DFT results

Q: What does r2SCAN+rVV10 give for the reaction Si-C + HF → Si-F + H-C of one molecule with one Si-C bond in H-free a-SiO_xC_y with 9 at.% C (cell composition Si42C10O64) (at one 2.05 Å bond picked for a low transition state, with the attacked Si bonded to 2 O and 2 C, and the leaving C to 4 Si at angles of 100°, 101° and 113° to the bond, in the product) (remark: the glass is a bond-switching model)?
A: The r(Si_attacked–C_leaving) is 3.38 Å, the d(Si–F) between the attacked atom and the F from the molecule is 1.61 Å, the distance between the attacking molecule's fluorine and the transferring hydrogen is 3.79 Å and the interatomic distance between the departing C and the migrating H is 1.10 Å.

Task: estimate the r2SCAN+rVV10 result for the reaction Si-C + H2 → Si-H + H-C of one molecule with one Si-C bond in hybrid organosilica glass (SiCOH) with CH2 substituted for one in four bridging oxygens (simulation cell Si32C16O48H32) (at one 1.87 Å bond picked for a low product, with the attacked Si bonded to 2 O and 2 C, and the leaving C to 2 H and 2 Si at angles of 107°, 111° and 116° to the bond, with the molecule beside it, before it reacts) (remark: the glass is a bond-switching model).
Answer: r(Si_attacked–C_leaving) 1.87 Å, d(Si–H) between the attacked atom and the attacking atom from the molecule 5.53 Å, interatomic distance between the reacting molecule's attacking H and the migrating H 0.75 Å and interatomic distance between the departing C and the migrating H 6.23 Å

Q: What does r2SCAN+rVV10 give for the reaction Si-CH3 + HCl → Si-Cl + CH4 of one molecule with one Si-CH3 bond in organosilicate glass (SiCOH) with CH3/Si = 1/3 (Si30C10O55H30 model) (before reaction, with the molecule adjacent to one 1.84 Å bond selected for low transition-state energy, the Si under attack bound to 3 O and 1 C, the leaving C to 3 H and 1 Si at 110°, 111° and 112° from the bond) (remark: the glass is a bond-switching model)?
A: The r(Si_attacked–C_leaving) is 1.83 Å, the d(Si–Cl) between the attacked atom and the Cl from the molecule is 5.30 Å, the distance between the attacking molecule's chlorine and the transferring hydrogen is 1.29 Å and the interatomic distance between the departing C and the migrating H is 3.22 Å.

Q: What does r2SCAN+rVV10 give for the reaction Si-C + H2 → Si-H + H-C of one molecule with one Si-C bond in amorphous SiBCN with 8% H (modelled as Si28B24N54C8H10) (at one 1.82 Å bond picked for a low transition state, with the attacked Si bonded to 3 N and 1 C, and the leaving C to 1 B and 2 Si at angles of 106° and 133° to the bond, with the molecule beside it, before it reacts) (remark: the glass is a bond-switching model; other bonds change too)?
A: The r(Si_attacked–C_leaving) is 1.82 Å, the d(Si–H) between the attacked atom and the attacking atom from the molecule is 4.60 Å, the interatomic distance between the reacting molecule's attacking H and the migrating H is 0.75 Å and the interatomic distance between the departing C and the migrating H is 3.71 Å.

Q: What does r2SCAN+rVV10 give for the reaction Si-C + H2 → Si-H + H-C of one molecule with one Si-C bond in a-SiC:H with 42 at.% H (modeled as Si40C44H60) (at one 2.1 Å bond picked for a low product, with the attacked Si bonded to 4 C, and the leaving C to 4 Si at angles of 98°, 109° and 128° to the bond, in the product) (remark: the glass is a bond-switching model)?
A: The r(Si_attacked–C_leaving) is 3.66 Å, the d(Si–H) between the attacked atom and the attacking atom from the molecule is 1.46 Å, the interatomic distance between the reacting molecule's attacking H and the migrating H is 3.26 Å and the interatomic distance between the departing C and the migrating H is 1.10 Å.

Q: What does r2SCAN+rVV10 give for the reaction Si-CH3 + H2 → Si-H + CH4 of one molecule with one Si-CH3 bond in amorphous carbon-doped silicon oxide (SiCOH) with a methyl/Si molar ratio of two thirds (represented by Si27C18O45H54) (reactant complex at a single typical site: bond length 1.83 Å, Si under attack with 3 O and 1 C neighbors, departing C with 3 H and 1 Si neighbors at 109°, 110° and 113° to the bond) (remark: the glass is a bond-switching model)?
A: The r(Si_attacked–C_leaving) is 1.83 Å, the d(Si–H) between the attacked atom and the attacking atom from the molecule is 4.32 Å, the interatomic distance between the reacting molecule's attacking H and the migrating H is 0.75 Å and the interatomic distance between the departing C and the migrating H is 3.36 Å.